First-principles data

Compound  Space group  System  Method  Remark  Result
CuPt₃Sc₂Si₄  #115  neutral Siᵢ defect, 40-atom supercell  r2SCAN  -  electronic density of states near the Fermi level (within about 0.4 eV) 0.337 states/eV per atom
Zr2TiGa2  C2/m  Mo substituting for Ti, 1 in 7  PBEsol  -  electronic density of states near the Fermi level (within about 0.4 eV) 0.947 states/eV per atom
hexagonal Nb₅Si₃  -  Sb_Nb defect (8-fold site), substitution level 1/20  AM05  -  electronic density of states near the Fermi level (within about 0.4 eV) 0.713 states/eV per atom
TaZrHfSe₆  #156  P_Se defect (site 2 of 6), substitution level 1/24  HSE06+D3(BJ)  -  electronic density of states near the Fermi level (within about 0.4 eV) 0.230 states/eV per atom
Sn₂Al₃RhLa₃  #157  Sb_Sn defect, substitution level 1/6  HSE06  -  electronic density of states near the Fermi level (within about 0.4 eV) 0.357 states/eV per atom
Al₄MoTi  #119  neutral V_Mo defect, 48-atom supercell  PBEsol  doubtful: it relaxed to a cell whose proportions differ from the given one's by over 8%  electronic density of states near the Fermi level (within about 0.4 eV) 0.564 states/eV per atom
FeAs₄  #12  S_As defect (next to 3 As and 1 Fe), substitution level 1/24  PBEsol  -  electronic density of states near the Fermi level (within about 0.4 eV) 0.282 states/eV per atom
Ti₃WO₈  #71  neutral V_O defect (site 1 of 3), 36-atom supercell  r2SCAN  -  electronic density of states near the Fermi level (within about 0.4 eV) 0.380 states/eV per atom; electron spin polarization in an energy window around E_F 53.17 %; cell spin magnetic moment 5.973 Bohr magnetons; maximum spin magnetic moment on a single atom 0.777 Bohr magnetons